Simulation summary

| Crystal | Case | Functional | Remark | Result |
|---|---|---|---|---|
| GaAs:S (F-43m, [S] = 1.4×10²¹ cm⁻³, 6.25% of the As sublattice) | periodic array of neutral dopants, at the undoped r2SCAN lattice, no spin-orbit coupling | HSE06 on r2SCAN geometries | this method missed its lab check; the Fermi level is uncertain; the sampled k-points may miss some valleys | Fermi level above the valence band edge 2.120 eV; rise of the absorption edge 0.877 eV |
| In2O3 (Ia-3) with Sb on 3.12% of the In sites (9.5×10²⁰ cm⁻³) | periodic array of neutral dopants, site beside 6 O, at the undoped r2SCAN lattice, site symmetry -3, no spin-orbit coupling | LAK on r2SCAN geometries | the same calculation in HSE06 missed its lab check; another form is close in energy, and other methods may prefer it; the Fermi level is uncertain | Fermi level above the valence band edge 3.416 eV; rise of the absorption edge 1.528 eV |
| phosphorus-doped SiGe (F-43m) with a dopant concentration of 8.7×10²⁰ atoms/cm³ (3.7% of the germanium replaced) | ordered alloy, periodic array of neutral dopants, at the undoped r2SCAN lattice, no spin-orbit coupling | TASK on r2SCAN geometries | the same calculation in HSE06 missed its lab check; the Fermi level is uncertain | Fermi level above the valence band edge 1.320 eV |
| bismuth-doped SiGe (F-43m) with a dopant concentration of 8.7×10²⁰ atoms/cm³ (3.7% of the silicon replaced) | ordered alloy, periodic array of neutral dopants, at the undoped r2SCAN lattice, no spin-orbit coupling | LAK on r2SCAN geometries | the same calculation in HSE06 missed its lab check; the Fermi level is uncertain | Fermi level above the valence band edge 1.299 eV |
| 4H-SiC:N (P63mc, [N] = 1.3×10²¹ cm⁻³, 2.78% of C sites) | periodic array of neutral dopants, site beside 4 Si (hexagonal), at the undoped r2SCAN lattice, site symmetry 3m, no spin-orbit coupling | r²SCAN | the same calculation in HSE06 missed its lab check; another form is close in energy, and other methods may prefer it | Fermi level above the valence band edge 2.947 eV; optical effective mass of the electrons 0.463 m_e; unscreened plasma energy 2.00 eV |
| Si3Ge (P-4m2) doped with 7.5×10²⁰ cm⁻³ phosphorus (2.08% of the Si sites) | ordered alloy, periodic array of neutral dopants, site beside 4 Si, at the undoped r2SCAN lattice, site symmetry -42m, no spin-orbit coupling | LAK on r2SCAN geometries | the same calculation in HSE06 missed its lab check; another form is close in energy, and other methods may prefer it; the sampled k-points may miss some valleys | Fermi level above the valence band edge 1.273 eV; optical effective mass of the electrons 0.470 m_e; unscreened plasma energy 1.49 eV |
| InGaZnO4 (R3m) with Si on 11.1% of the Zn sites (1.4×10²¹ cm⁻³) | crystal with Ga and Zn in separate layers, periodic array of neutral dopants, at the undoped r2SCAN lattice, no spin-orbit coupling | HSE06 on r2SCAN geometries | this method missed its lab check | Fermi level above the valence band edge 4.762 eV; rise of the absorption edge 1.774 eV; optical effective mass of the electrons 0.606 m_e; unscreened plasma energy 2.49 eV |
| SnO2 (P42/mnm) with Cl on 1.04% of the O sites (5.7×10²⁰ cm⁻³) | periodic array of neutral dopants, at the undoped r2SCAN lattice, site symmetry mm2, no spin-orbit coupling | LAK on r2SCAN geometries | the same calculation in HSE06 missed its lab check; another form is close in energy, and other methods may prefer it | Fermi level above the valence band edge 3.040 eV; rise of the absorption edge 0.984 eV; optical effective mass of the electrons 0.354 m_e; unscreened plasma energy 1.50 eV |
| Fd-3m Ge_(1−x)As_x with x = 0.781% (3.4×10²⁰ substitutional As atoms per cm³) | periodic array of neutral dopants, at the undoped r2SCAN lattice, no spin-orbit coupling, conduction band edge taken at L | HSE06 on r2SCAN geometries | this method missed its lab check; the Fermi level is uncertain; the sampled k-points may miss some valleys | Fermi level above the valence band edge 0.999 eV; rise of the absorption edge 0.329 eV |
| ZnO (space group P6_3mc) doped with 8.8×10²⁰ cm⁻³ of Ge replacing 2.08% of the Zn atoms | periodic array of neutral dopants, at the undoped r2SCAN lattice, no spin-orbit coupling | TASK on r2SCAN geometries | the same calculation in HSE06 missed its lab check; the Fermi level is uncertain | Fermi level above the valence band edge 3.288 eV; rise of the absorption edge 1.405 eV |
| InGaZnO4 (space group R3m) with 4% Al substitution on the Zn sublattice (4.9×10²⁰ cm⁻³) | crystal with Ga and Zn in separate layers, periodic array of neutral dopants, at the undoped r2SCAN lattice, no spin-orbit coupling | r²SCAN | the same calculation in HSE06 missed its lab check | Fermi level above the valence band edge 2.542 eV; rise of the absorption edge 0.800 eV; optical effective mass of the electrons 0.355 m_e; unscreened plasma energy 1.38 eV |
| InP (F-43m) with Se on 3.7% of the P sites (7.3×10²⁰ cm⁻³) | periodic array of neutral dopants, at the undoped r2SCAN+rVV10 lattice, no spin-orbit coupling | r²SCAN | the same calculation in HSE06 missed its lab check; the Fermi level is uncertain; the sampled k-points may miss some valleys | Fermi level above the valence band edge 2.017 eV; rise of the absorption edge 1.028 eV |
| heavily tantalum-doped SnO2 (P42/mnm) with 3.12% tin-site substitution (8.6×10²⁰ cm⁻³) | periodic array of neutral dopants, at the undoped r2SCAN lattice, no spin-orbit coupling | HSE06 on r2SCAN geometries | this method missed its lab check; the Fermi level is uncertain | Fermi level above the valence band edge 3.948 eV; rise of the absorption edge 1.286 eV |
| heavily antimony-doped 3C-SiC (F-43m) with 0.926% carbon-site substitution (4.5×10²⁰ cm⁻³) | periodic array of neutral dopants, at the undoped r2SCAN lattice, no spin-orbit coupling | r²SCAN | the same calculation in HSE06 missed its lab check | Fermi level above the valence band edge 1.789 eV; optical effective mass of the electrons 0.326 m_e; unscreened plasma energy 1.38 eV |
| 3C-SiC (F-43m) with P on 1.56% of the C sites (7.6×10²⁰ cm⁻³) | periodic array of neutral dopants, at the undoped r2SCAN lattice, no spin-orbit coupling | TASK on r2SCAN geometries | the same calculation in HSE06 missed its lab check | Fermi level above the valence band edge 2.346 eV; optical effective mass of the electrons 0.321 m_e; unscreened plasma energy 1.80 eV |
| InGaZnO4 (R3m) with Nb on 11.1% of the Ga sites (1.4×10²¹ cm⁻³) | crystal with Ga and Zn in separate layers, periodic array of neutral dopants, at the undoped r2SCAN lattice, site symmetry m, no spin-orbit coupling | LAK on r2SCAN geometries | the same calculation in HSE06 missed its lab check; another form is close in energy, and other methods may prefer it | Fermi level above the valence band edge 3.342 eV; rise of the absorption edge 1.368 eV; optical effective mass of the electrons 0.497 m_e; unscreened plasma energy 1.95 eV |